| crystal | symmetry | case | method | remark | result |
|---|---|---|---|---|---|
| tetragonal CdCu<sub>2</sub>Sr<sub>2</sub>O<sub>2</sub>Se<sub>2</sub> | I4/mmm | - | GGA-PBEsol | - | formation energy from the elements -1.33 eV atom⁻¹ |
| monoclinic Zn<sub>3</sub>BeHg<sub>2</sub>Mg<sub>2</sub>S<sub>8</sub> | Pm | - | r²SCAN | - | formation energy from the elements -0.92 eV atom⁻¹ |
| orthorhombic SnCdPb<sub>2</sub>Te<sub>4</sub> | Cmmm | - | r²SCAN | - | optical reflectivity at a wavelength of 589 nm 59.20 %; refractive index n (λ = 589 nm) 5.728; k at 589 nm 3.301; refractive index n (λ = 193 nm) 1.421; k at 193 nm 1.482 |
| monoclinic Au<sub>2</sub>Sc<sub>3</sub>Si<sub>4</sub> | C2/m | - | SevenNet-l3i5 (machine-learned potential) | - | average volume per atom 17.7 A^3/atom |
| LaAsO4 | I41/amd | -3% biaxial strain in the (001) plane | HSE | - | lattice strain perpendicular to the (001) planes 2.280 % |
| orthorhombic B<sub>3</sub>AlNP<sub>3</sub> | Amm2 | - | SevenNet-0 (machine-learned potential) | - | average volume per atom 11.4 A^3/atom |
| rhombohedral AlGa<sub>2</sub>B<sub>2</sub>N<sub>5</sub> | R3m | at 6 GPa | vdW-DF3-opt2 | - | direction-averaged hole mass m<sub>h</sub> (harmonic mean) 0.725 mₑ |
| Ag4C4N4Te3S | Pm | +4.5% biaxial strain in the (001) plane, other dimensions held | Hartree-Fock | - | absorption edge at α = 10 μm⁻¹ 8.975 eV; optical reflectivity at a wavelength of 589 nm 6.103 %; refractive index n (λ = 589 nm) 1.656; refractive index n (λ = 193 nm) 1.814; k at 193 nm 0.000 |
| monoclinic PdRuHf<sub>2</sub>P<sub>2</sub> | Cm | - | MACE-MPA-0 (machine-learned potential) | - | average volume per atom 17.8 A^3/atom |
| monoclinic C<sub>2</sub>H<sub>8</sub>ClN | C2/m | - | ωB97X | - | calculated band gap E<sub>g</sub> 11.49 eV |
| Sc2Bi2Sb2Se9 | Cm | - | PET-OMAD-S+D3(BJ) (machine-learned potential) | - | formation energy from the elements -0.76 eV atom⁻¹ |
| Rb2PdS2 | Cmc21 | - | OFR2 | doubtful | direction-averaged hole mass m<sub>h</sub> (harmonic mean) 1.549 mₑ |